Calculated properties

At the r2SCAN level, CrAl2C2 (space group C2) shows a formation energy per atom of 0.1 eV atom⁻¹.

According to band alignment (HSE06, as a correction to r²SCAN+rVV10), a (2-1-12) slab of YTiSbO6 (space group P312) (against: Si) (remark: about 0.7 eV less on a face of like energy) has a HSE06 hole barrier Φ_h from Si at the lowest-energy surface of 3.04 eV.

According to r2SCAN, Ag2MgHfO4 (space group C2/c) has a mean atomic volume of 14 Å^3/atom.

According to HSE06, ScHfTaO6 (space group P4_2nm) has a net magnetization of 0.0 Bohr magnetons per atom.